Calculated properties

gas-phase dissociation ScH(OiPr)2 → Sc(OiPr)2 + H by B2GP-PLYP-D3(BJ)//ωB97X-D3(BJ) (remark: not checked against measurements) -> bond dissociation energy (BDE) at 0 K 3.00 eV
gas-phase dissociation GaCl2(hfac) → GaCl2 + hfac, hfac: hexafluoroacetylacetonato by r²SCAN-D4//ωB97X-D3(BJ) (remark: not checked against measurements) -> bond dissociation energy (BDE) at 0 K 4.32 eV
gas-phase dissociation BMe2(SiMe3) → BMe(SiMe3) + CH3 by PBE0-D3(BJ)//ωB97X-D3(BJ) (remark: not checked against measurements) -> bond dissociation energy (BDE) at 0 K 4.13 eV
gas-phase dissociation YCl2(NMe2) → YCl(NMe2) + Cl by CCSD(T)//ωB97X-D3(BJ) (remark: not checked against measurements) -> bond dissociation energy (BDE) at 0 K 5.39 eV
gas-phase dissociation YPhCl2 → YPhCl + Cl by r²SCAN-D4//ωB97X-D3(BJ) (remark: not checked against measurements) -> bond dissociation energy (BDE) at 0 K 5.35 eV
the gas-phase dissociation SbCl3(NMe3) → SbCl3 + NMe3 by ωB97M-V//ωB97X-D3(BJ) (remark: not checked against measurements) -> bond dissociation energy (BDE) at 0 K 0.64 eV
gas-phase dissociation Mg(NH2)(NHtBu) → Mg(NHtBu) + NH2 by PBE0-D3(BJ)//ωB97X-D3(BJ) (remark: not checked against measurements) -> bond dissociation energy (BDE) at 0 K 3.39 eV
the gas-phase dissociation CoCp(CO)(NCMe) → CoCp(CO) + MeCN, NCMe: acetonitrile by PBE0-D3(BJ)//ωB97X-D3(BJ) (remark: not checked against measurements; a ground state's spin is unsure) -> bond dissociation energy (BDE) at 0 K 0.45 eV
gas-phase dissociation BMe2(NiPr2) → BMe2 + NiPr2 by r²SCAN-D4//ωB97X-D3(BJ) (remark: not checked against measurements) -> bond dissociation energy (BDE) at 0 K 4.68 eV
gas-phase dissociation Pt(MeCp)HMe2 → PtHMe2 + MeCp by ωB97M-V//ωB97X-D3(BJ) (remark: not checked against measurements) -> bond dissociation energy (BDE) at 0 K 3.36 eV
gas-phase dissociation RhCp(vtms)(CO) → RhCp(vtms) + CO, vtms: vinyltrimethylsilane by B2GP-PLYP-D3(BJ)//ωB97X-D3(BJ) (remark: not checked against measurements) -> bond dissociation energy (BDE) at 0 K 1.92 eV
the gas-phase dissociation GeF4(NH3) → GeF3(NH3) + F by CCSD(T)//ωB97X-D3(BJ) (remark: not checked against measurements) -> bond dissociation energy (BDE) at 0 K 5.52 eV
gas-phase dissociation Ti(CH2Ph)Cl3 → TiCl3 + CH2Ph by ωB97M-V//ωB97X-D3(BJ) (remark: not checked against measurements) -> bond dissociation energy (BDE) at 0 K 1.70 eV
gas-phase dissociation Ta(CH2SiMe3)Cl4 → TaCl4 + CH2SiMe3 by r²SCAN-D4//ωB97X-D3(BJ) (remark: not checked against measurements) -> bond dissociation energy (BDE) at 0 K 2.50 eV
gas-phase dissociation Fe(CO)4(NMe3) → Fe(CO)4 + NMe3 by PBE0-D3(BJ)//ωB97X-D3(BJ) (remark: not checked against measurements; the double hybrid and the other functionals disagree; a ground state's spin is unsure) -> bond dissociation energy (BDE) at 0 K 1.00 eV
gas-phase dissociation BH(iPr)2 → BH(iPr) + iPr by r²SCAN-D4//ωB97X-D3(BJ) (remark: not checked against measurements) -> bond dissociation energy (BDE) at 0 K 3.77 eV